{"formula": "Bi4MgO8", "sg": "P-1, no. 2", "case": "-1% biaxial strain in the (001) plane", "xc": "PBEsol", "remark": "without LO-TO splitting", "maximum zone-center phonon frequency (no LO-TO splitting) [cm-1]": 532}
{"formula": "diindium pentatelluride", "sg": "I4/m, no. 87", "case": "-4.5% biaxial strain in the (001) plane", "xc": "HSE12s", "remark": "without LO-TO splitting", "maximum zone-center phonon frequency (no LO-TO splitting) [cm-1]": 198}
{"formula": "ordered Mg0.5Hg0.5Te", "sg": "P-4m2, no. 115", "case": "+1% biaxial strain in the (001) plane, other dimensions held", "xc": "vdW-DF3-opt1", "remark": "without LO-TO splitting", "maximum zone-center phonon frequency (no LO-TO splitting) [cm-1]": 241}
{"formula": "ordered MgSe0.125S0.125Te0.75", "sg": "Pm, no. 6", "case": "+2% uniaxial strain along [010]", "xc": "r²SCAN", "remark": "without LO-TO splitting", "maximum zone-center phonon frequency (no LO-TO splitting) [cm-1]": 311}
{"formula": "AsBa3H3Mg3P2", "sg": "R3, no. 146", "xc": "r²SCAN", "remark": "without LO-TO splitting", "maximum zone-center phonon frequency (no LO-TO splitting) [cm-1]": 994}
{"formula": "Se3Ta2", "sg": "P2_1/m, no. 11", "xc": "HSE06", "remark": "without LO-TO splitting", "maximum zone-center phonon frequency (no LO-TO splitting) [cm-1]": 290}
{"formula": "Si2S3", "sg": "R-3m", "xc": "rev-vdW-DF2", "remark": "without LO-TO splitting", "maximum zone-center phonon frequency (no LO-TO splitting) [cm-1]": 485}
{"formula": "AlCuSe4Sn", "sg": "I-4, no. 82", "case": "+2% biaxial strain in the (001) plane, other dimensions held", "xc": "HSE06", "remark": "without LO-TO splitting", "maximum zone-center phonon frequency (no LO-TO splitting) [cm-1]": 341}
{"formula": "Ag2CaZn2", "sg": "I4/mmm, no. 139", "xc": "PBEsol", "remark": "without LO-TO splitting", "maximum zone-center phonon frequency (no LO-TO splitting) [cm-1]": 218}
{"formula": "BrF2Rb", "sg": "P6_3/mmc, no. 194", "xc": "PET-MAD-S 1.6 (machine-learned potential)", "remark": "without LO-TO splitting", "maximum zone-center phonon frequency (no LO-TO splitting) [cm-1]": 495}
{"formula": "AlMnSn", "sg": "Pnma, no. 62", "case": "+1.6% biaxial strain in the (001) plane, other dimensions held", "xc": "r²SCAN", "remark": "without LO-TO splitting", "maximum zone-center phonon frequency (no LO-TO splitting) [cm-1]": 372}
{"formula": "CrNb5", "sg": "Cmmm, no. 65", "case": "-2.4% biaxial strain in the (010) plane", "xc": "PBEsol", "remark": "without LO-TO splitting", "maximum zone-center phonon frequency (no LO-TO splitting) [cm-1]": 253}